Computed values

Compound; Symmetry; Case; Theory; Calculated band gap [eV]; experiment
rutile HfO2; -; -; HSE06 hybrid DFT; 5.63; HfO2 (phase not stated): band gap = 5.8 eV (approximate)
GeAsSe; Pnna; +2.25% uniaxial strain along [010]; rVV10; 0.99; -
ZnRhNb; #107; -; HSE06 hybrid DFT; 0.00; -
double perovskite NbAlSr2O6; -; -1% (001) biaxial strain; HSE06 hybrid DFT; 4.58; -